Simulation summary

We ran r2SCAN meta-GGA on Sb incorporated on the Si sublattice where Si-terminated NiSi2(111) meets Ta-terminated WC-type TaN(0001) in a coincidence lattice (solute coverage 1 atom per 0.88 nm², 7:12 coincidence cell, 10.9° rotation, TaN strained -1% and -1%) (remark: not checked against measurements; an idealized interface, with no sites tried inside the TaN; the host has moments that may be an artifact; the conductor would break within itself first) and found that its E_seg,FS (substitutional site in bulk NiSi2, solute on the NiSi2 fracture surface, negative if favourable) is -2.53 eV.
We ran r2SCAN meta-GGA on Cu substituting for Ni at the coincidence interface of Si-terminated NiSi2(111) with Ti-terminated TiN(111) (solute coverage 1 atom per 0.88 nm², 7:12 coincidence cell, 10.9° rotation, TiN strained -2.8% and -2.8%) (remark: not checked against measurements; an idealized interface, with no sites tried inside the TiN; the conductor would break within itself first) and found that its energy change on moving a substitutional solute atom from bulk NiSi2 to the TiN fracture surface is 0.71 eV.